According to r²SCAN+rVV10, NaTlI2 in I4/mcm has a total magnetic moment per atom of 0.00 μB/atom.

According to r²SCAN+rVV10, U2Cu2As3O in P4/nmm has a total magnetic moment per atom of 0.58 μB/atom.

At the r2SCAN meta-GGA level, Ni6SnSe2 in I4mm (remark: the magnetic order is undecided) shows a total magnetic moment per atom of 0.01 μB/atom.

At the r²SCAN+rVV10 level, Al1 Mn2 Ni1 in Pmma, orthorhombic shows a total magnetic moment per atom of 0.00 μB/atom.

At the r²SCAN+U level, CaYCrO4 in Pc shows a total magnetic moment per atom of 0.00 μB/atom.

According to r2SCAN meta-GGA, LiCoCrO4 in P41 has a total magnetic moment per atom of 0.29 μB/atom.

At the r²SCAN+U level, Co3 Li3 O12 Te2 in P-1, triclinic (remark: the magnetic order is undecided) shows a total magnetic moment per atom of 0.20 μB/atom.

According to DFT (PBE), calcium hydroxide in Pnma, orthorhombic has a total magnetic moment per atom of 0.00 μB/atom.

According to r²SCAN+rVV10, B1 Cl2 Na1 O3 Zn2 in R32, rhombohedral has a total magnetic moment per atom of 0.00 μB/atom.

At the HSE06+D3 level, silver indium telluride chalcopyrite shows a total magnetic moment per atom of 0.00 μB/atom.

At the r2SCAN meta-GGA level, Rb2FeO3 in Cmcm shows a total magnetic moment per atom of 0.00 μB/atom.

According to DFT (PBE), Cu2 Os2 Ti3 in I4/mmm, tetragonal has a total magnetic moment per atom of 0.00 μB/atom.

According to r²SCAN+rVV10, Cs4ICl3 in P4/mmm has a total magnetic moment per atom of 0.00 μB/atom.

According to r2SCAN meta-GGA, Cs1 Ga1 Te2 in I-4m2, tetragonal has a total magnetic moment per atom of 0.00 μB/atom.

According to HSE06 hybrid DFT, Cs2Pt3O4 in Fmmm has a total magnetic moment per atom of 0.00 μB/atom.

At the DFT (PBE) level, L21 TbAg2In (remark: 4f moments left out) shows a total magnetic moment per atom of 0.00 μB/atom.

According to r2SCAN meta-GGA, Fe8Rh3Al in Imm2 has a total magnetic moment per atom of 2.07 μB/atom.

At the DFT (PBE) level, Al1 Lu1 Pd1 in P-62m, hexagonal shows a total magnetic moment per atom of 0.00 μB/atom.

According to r2SCAN meta-GGA, Al3 Ge2 Ni1 Y3 in P-62m, hexagonal has a total magnetic moment per atom of 0.00 μB/atom.

At the r2SCAN meta-GGA level, Cs3 Cu2 Gd1 S4 in R-3m, rhombohedral shows a total magnetic moment per atom of 0.00 μB/atom.

According to r2SCAN meta-GGA, Al1 Ba2 O6 W1 in Fm-3m, cubic has a total magnetic moment per atom of 0.10 μB/atom.

At the r²SCAN+U level, Bi1 F4 Li1 in P4/nbm, tetragonal shows a total magnetic moment per atom of 0.00 μB/atom.

According to r2SCAN meta-GGA, Cr1 Mo1 O6 Sr2 in Fm-3m, cubic has a total magnetic moment per atom of 0.20 μB/atom.

At the r2SCAN meta-GGA level, C4 Cu1 Rb1 Sr1 in R3m, rhombohedral shows a total magnetic moment per atom of 0.00 μB/atom.

According to r²SCAN+rVV10, Ag2 Hg1 I2 S1 in Cmc21, orthorhombic has a total magnetic moment per atom of 0.00 μB/atom.

At the r2SCAN meta-GGA level, Be2 Ca3 Rh2 Si4 in Immm, orthorhombic shows a total magnetic moment per atom of 0.00 μB/atom.

At the r2SCAN meta-GGA level, Pt12 Si5 in I4/m, tetragonal shows a total magnetic moment per atom of 0.00 μB/atom.

According to DFT (PBE), Ba3I5Cl in C2/m has a total magnetic moment per atom of 0.00 μB/atom.

At the r²SCANh level, α-lithium boron nitride shows a total magnetic moment per atom of 0.00 μB/atom.

According to r²SCAN+U, O14 Rb3 V5 in P31m, trigonal has a total magnetic moment per atom of 0.00 μB/atom.

At the r2SCAN meta-GGA level, B11 O10 S7 Si2 in P-3, trigonal shows a total magnetic moment per atom of 0.00 μB/atom.

According to r2SCAN meta-GGA, CaEr6Ir2Po2 in Imm2 (remark: 4f moments left out) has a total magnetic moment per atom of 0.11 μB/atom.